Simulation summary

Calculations on LaScSe2O2 (space group Aea2) with LDA (remark: doubtful: it includes the strain energy of another functional's geometry) yield a ΔE_mix vs. Cmce ScSeO and Cmce LaSeO of 68.72 meV per atom.